DFT results

compound & system & method & remark & F 1s core-level binding energy (CLBE, from the surface's pre-adsorption vacuum level, aligned to one measured peak) [eV] \\
\hline
clean α-Al$_2$O$_3$(0001) surface & F atom (bonded to W, and to Al of the surface; F-W 2.22 Å, F-surface Al 1.75 Å) of intact adsorbed WF6, adsorbed at a surface density of 0.73 × 10¹⁴ per cm² & r²SCAN ΔSCF on r²SCAN+rVV10 geometries & its lab check passed, but had no case like this; partly dissociated, with a bond stretched by over 18%; at best metastable, as a reacted form is lower; a bond of the surface opens & 691.28 \\
CH$_3$-functionalized a-SiO$_2$ with 4.1 Si-CH$_3$ sites per nm² & F atom (bonded to C of the surface) of reacted XeF2 (split into Xe (with no bond to the surface), CH3F (with CH3 from the slab, with no bond to the surface) and F (on Si)), adsorbed at a surface density of 0.69 × 10¹⁴ per cm² & r²SCAN ΔSCF on r²SCAN+rVV10 geometries & its lab check passed, but had no case like this; one small patch, and a learned potential made the glass; other products may be lower & 691.34 \\
amorphous HfO$_2$ bearing 6.7 OH groups per square nanometer & F atom (in ClF, which has no bond to the surface; bonded to Cl; accepting an H bond from O) of reacted ClF3 (split into ClF (with no bond to the surface) and 2 × F (on Hf)), adsorbed at a surface density of 0.84 × 10¹⁴ per cm² & r²SCAN ΔSCF on r²SCAN+rVV10 geometries & its lab check passed, but had no case like this; one small patch, and a learned potential made the glass; other products may be lower; less sure, as electrons probably drifted into a level that the hole pulls down & 689.61 \\